First-principles data

Crystal	Symmetry	System	Method	Result
Ta6WMo5	Immm	-	MACE-MPA-0 (machine-learned potential)	softest optical mode frequency at q = 0 (negative if unstable) 111.6 cm⁻¹
HfSi5N8	I-4	+1% biaxial strain in the (001) plane	hybrid DFT (HSE06)	computed electronic band gap 4.77 eV
GaAl4PSb4	R3m	-	HLE16	harmonic mean of the directional hole effective masses 0.181 mₑ
AuAlGeSe4	I-4	fixed AuAlSiSe4 cell	DFT (r2SCAN)	stiffness matrix element C33 67.36 GPa; stiffness matrix element C44 25.74 GPa; Poisson's ratio νH in the Hill approximation 0.306; longitudinal sound speed in the polycrystalline material 3.531 km/s; isotropic aggregate VS 1.866 km/s; Debye temperature (elastic) 214.6 K